Computed values

We ran r2SCAN on Br replacing S in Cd3SSeTe [P63mc, no. 186] (1 in 6) and found that its cell length a is 4.427 Å, its unit-cell edge length c is 21.49 Å, its mean dopant-site bond length (CN = 4) is 2.955 Å and its change in average atomic volume is 2.405 %.